NbNiPt (space group C2/c), +4.5% equibiaxial strain in (001), other strain components zero by v2-sregTM → DOS near EF (about ±0.2 eV) 0.768 states/eV per atom
KInMoWO8 (space group P3m1) by PET-OMat-S (machine-learned potential) → polycrystalline transverse sound velocity 2.046 km s⁻¹, elastic-constant Debye temperature TD 254.3 K